Calculated properties

compound, symmetry, method, result
monoclinic La4SbSnTe2, "P2/m, No. 10", r2SCAN+rVV10, elastic stiffness C46 20.3 GPa
cubic AuMg3N, "Pm-3m, No. 221", r2SCAN meta-GGA, elastic stiffness C11 158 GPa; elastic stiffness C12 60.6 GPa; elastic stiffness C44 57.4 GPa
hexagonal As3LaMg3, "P6_3/mmc, No. 194", r2SCAN+rVV10, elastic stiffness C11 115 GPa; elastic stiffness C12 42.9 GPa; elastic stiffness C13 29.3 GPa; elastic stiffness C33 101 GPa; elastic stiffness C44 31.1 GPa
monoclinic La2O6W, "P2/c, No. 13", r2SCAN meta-GGA, elastic stiffness C44 66.1 GPa; elastic stiffness C55 58.7 GPa; elastic stiffness C66 51.9 GPa; elastic stiffness C15 -6.2 GPa; elastic stiffness C25 -7.7 GPa; elastic stiffness C35 -20.3 GPa